DFT results

Calculations on an O atom (bonded to 3 In and 1 Zn; 3.27 Å from the defect) at interstitial H (charge +1; as a hydroxyl; nearest metals In at 2.7 Å, In at 2.8 Å, Zn at 2.8 Å, In at 2.9 Å and In at 3.1 Å) in amorphous indium zinc oxide with an atomic In:Zn ratio of 2:1 with r2SCAN (remark: not checked against measurements; a learned potential made the glass; without the cell's charged background, about 0.2 eV higher per unit of positive charge; with the core hole its sign may differ) yield an initial-state O 1s binding-energy shift (relative to its element's mean in the defect-free film) of 0.40 eV and an initial-state O 1s binding-energy shift (relative to the same atom without the defect) of 0.25 eV.